{"formula": "monoclinic HfO₂", "sg": "P2₁/c, No. 14", "case": "Y–H defect pair (Y_{Hf}–Hᵢ), charge +1, spin 1/2, about C1 symmetry, nucleus: H with 1 O at 0.98 Å and 1 Hf at 2.35 Å, part of the defect, 2.82 Å from the atom with the most spin", "xc": "r2SCAN on HSE06 geometries", "isotropic ¹H hyperfine coupling a [MHz]": -0.66, "axial ¹H hyperfine coupling b (A∥ = a + 2b) [MHz]": 2.37, "net spin on the atom (in its Voronoi cell) [electrons]": -0.001}